Simulation summary

## GaN/Al0.1875Ga0.8125N on In0.0625Al0.9375N(0001)
HSE06 with spin–orbit coupling results
remark: this method failed a lab check: barrier for holes
valence band offset of the first layer with respect to the second layer: 0.150 eV

## NaTa0.25Sb0.75O3/AgNbO3 on NaTa0.25Sb0.75O3(001)
a dielectric-dependent hybrid with spin–orbit coupling results
valence band offset of the first layer with respect to the second layer: -1.798 eV
calculated Eg(first layer): 4.698 eV
calculated Eg(second layer): 2.009 eV

## Ag0.5Na0.5SbO3–NaSbO3 heterointerface on CaTiO3(001)
a dielectric-dependent hybrid with spin–orbit coupling results
valence band offset of the first layer with respect to the second layer: 1.589 eV
calculated Eg(first layer): 1.708 eV
calculated Eg(second layer): 3.933 eV

## PbTi0.75Sn0.25O3–PbTiO3 heterointerface on PbTiO3(001)
a dielectric-dependent hybrid with spin–orbit coupling results
valence band offset of the first layer with respect to the second layer: -0.162 eV
calculated Eg(first layer): 2.584 eV
calculated Eg(second layer): 2.467 eV

## Mg0.8125Hg0.1875Se–GaSb0.8125P0.1875 heterointerface on InP(110)
HSE06 with spin–orbit coupling results
valence band offset of the first layer with respect to the second layer: -1.950 eV
calculated Eg(first layer): 2.463 eV
calculated Eg(second layer): 0.768 eV

## YGaO3–NaTaO3 heterointerface on SrTiO3(001)
a dielectric-dependent hybrid with spin–orbit coupling results
valence band offset of the first layer with respect to the second layer: 0.211 eV
calculated Eg(first layer): 5.972 eV
calculated Eg(second layer): 4.452 eV

## Bi0.5Y0.5LuO3–BaSn0.25Hf0.75O3 heterointerface on BaSnO3(001)
a dielectric-dependent hybrid with spin–orbit coupling results
valence band offset of the first layer with respect to the second layer: 1.485 eV
calculated Eg(first layer): 4.136 eV
calculated Eg(second layer): 6.040 eV

## ZnSe–GaAs heterointerface on GaAs(110)
HSE06 with spin–orbit coupling results
valence band offset of the first layer with respect to the second layer: -0.956 eV
calculated Eg(first layer): 2.318 eV
calculated Eg(second layer): 1.304 eV
experimental value: the interface of GaAs with ZnSe: valence band offset 0.96 eV (in size, (110) face, ZnSe grown on GaAs (110) at 300 C, XPS)